| formula | symmetry | method | cell volume per atom [Å³/atom] |
|---|---|---|---|
| AgUBr6 | P-31m | r2SCAN+rVV10 | 32.7 |
| Sr2MgIn12 | P4/nbm | r2SCAN | 28.3 |